Hf₄C₃Cl₂ [P3̄m1, trigonal] by r²SCAN => volumetric mass density 9.60 g/cm3, formation energy ΔEcp relative to the most competing phases 13 meV per atom, cohesive energy of the solid 7.07 eV per atom, DOS at EF 0.14 per eV per atom
MgSi₄C₄ [P6̄m2, hexagonal] by r²SCAN => volumetric mass density 3.12 g/cm3, cohesive energy of the solid 5.81 eV per atom
Na₃AlNb₂O₆ (101̄7) surface [R3̄m, rhombohedral] by r²SCAN (remark: may be polar) => surface energy per unit area 1.47 J/m^2
TlCuCd₂Sb₂Se₂S₄ [I4̄2m, tetragonal] by r²SCAN => cell volume per atom 26.3 A^3/atom